Computed values

Crystal	Space group	System	Theory	Remark	Result
otherwise clean Ge(001) surface in its 2×1 reconstruction under +1.5% in-plane strain	-	reaction GeH3* → GeH2* + H* (decomposition of an adsorbed fragment; the group's H moves to a surface Ge atom that is two bonds from its site, and its Ge atom bonds to a surface Ge atom that is two bonds from its site) at the two atoms of one dimer (Ge-GeH3 and Ge-H), periodic surface cell, 2.64 nm²	RPBE//r2SCAN+rVV10	not checked against measurements	reaction energy to the product, at the best site found -0.12 eV
interstitial hydrogen in amorphous indium aluminum zinc oxide (In:Al:Zn = 3:1:2)	-	mean of the samples	HSE06 (relaxed in HSE06)	a learned potential made the glass; not checked against measurements; the RPA puts such levels lower in energy	Ec − E(+1/-1) between the ground-state sites of the two charge states (q = -1: hydride only) -0.90 eV
zincblende zinc sulphide	F-43m	point defect Si_S	r2SCAN with HSE06 band edges	may be too deep; the host's gap may be too narrow	(2+/+) CTL above the VBM 0.62 eV; (2+/+) CTL below the CBM 2.75 eV; (+/0) CTL above the VBM 1.03 eV; (+/0) CTL below the CBM 2.34 eV
zincblende gallium arsenide	F-43m	point defect Mn_Ga, charge -1, spin 5/2, about Td symmetry, nucleus: Ga with 4 As at 2.45 to 2.46 Å, 6.93 Å from the atom with the most spin, mean of 12 alike	DFT-HSE06	the isotropic part lacks core polarization	principal value of A(⁶⁹Ga) closest to zero 0.45 MHz; intermediate-magnitude principal value of the ⁶⁹Ga hyperfine tensor 0.46 MHz; principal value of A(⁶⁹Ga) with the greatest magnitude 0.59 MHz
TaN (tantalum nitride)	P-6m2	dissolved Rh, rich limits from the elemental reference phases or the onset of spontaneous vacancy formation, neglecting secondary compound phases	optB86b-vdW on r2SCAN geometries	not checked against measurements	Q_int (equilibrium, Ta-rich, from the most stable site) 9.56 eV; Q_int (equilibrium, N-rich, from the most stable site) 12.23 eV
diamond-cubic Si (Fd-3m) with 3.12% of its atoms replaced by V (1.5×10²¹ cm⁻³)	-	periodic dopants in charge state q = 0, undoped lattice parameters from r2SCAN, w/o SOC	TASK on r2SCAN geometries	not checked against measurements	computed intrinsic band gap of the host material 1.024 eV
perovskite KTaO3	-	stress-free, space group Pm-3m	HSE06 on r2SCAN+rVV10 geometries	not checked against measurements	computed bandgap 3.58 eV
HCO on Cl-precovered Ru(0001) (5.9 Cl/nm²)	-	cell cross-section 1.02 nm^2	r2SCAN+rVV10//rev-vdW-DF2	the same calculation in rev-vdW-DF2 missed its lab check on clean surfaces; an adsorbed state may be short-lived	adsorption energy relative to that on the clean surface (positive = destabilized) 0.28 eV